{"compound": "MnRh3Ga2", "space_group": "P-3m1", "method": "DFT (PBEsol)", "softest optical mode frequency at q = 0 (negative if unstable) [cm^-1]": 135.4}
{"compound": "Pt₂YLa", "space_group": "Amm2", "system": "(010) facet, 3.8 Å film", "method": "HSE06 hybrid DFT", "remark": "doubtful: it includes the strain energy of another functional's geometry", "γ_surf [J m-2]": 1.06}
{"compound": "Rh2O3(II)-type gallium oxide", "system": "(010) facet, 10.0 Å film", "method": "TM", "remark": "doubtful: it includes the strain energy of another functional's geometry", "γ_surf [J m-2]": 1.78}
{"compound": "Hg₄MgSeTe₄", "space_group": "Imm2", "system": "(100) facet, 6.8 Å film", "method": "MGGAC", "ionization potential (IP) [eV]": 5.42}